According to r²SCAN, the GaN–a-TaYO₄ interface (remark: a learned potential made the glass) has an insulator density of 6.55 g/cm³ and an insulator's optical permittivity of 3.91.

At the r²SCAN+rVV10 with HSE06 band edges level, CsF(100) on top of Sc₂O₃(100) shows a valence offset (film less substrate) of -1.91 eV and a conduction offset (film less substrate) of -0.247 eV.

According to r²SCAN, CuInTiTe₃ (space group P2₁/m, #11) has a density of 6.25 g/cm³, an energy above competing phases of 73 meV/atom, a cohesive energy of 3.46 eV/atom and a states at Fermi level of 0.10 per eV per atom.

According to r²SCAN+rVV10 with HSE06 band edges, LiF(100) on top of Bi₂O₂Se(112) has a valence offset (film less substrate) of -4.44 eV and a conduction offset (film less substrate) of 6.46 eV.

According to r²SCAN+rVV10, sapphire (aluminum(III) oxide) has a work of adhesion to Ni(111) by r2SCAN+rVV10 of 1.68 J/m².

According to r²SCAN+rVV10 with HSE06 band edges, CaGe₂O₅(100) on top of CaMg₂N₂(101̄1) has a valence offset (film less substrate) of -2.72 eV and a conduction offset (film less substrate) of -1.36 eV.

At the r²SCAN+rVV10 level, bcc W(100) on a CaO(100) substrate shows a shortest distance across of 2.34 Å and an interface dipole of 3.72 eV.

At the r²SCAN+rVV10 with HSE06 band edges level, the TiC(100)/BaSnO₃(110) interface, lattice match 3 (remark: this method failed a lab check: a barrier's change between two metals on one substrate) shows an electron barrier of -0.490 eV and a hole barrier of 3.07 eV.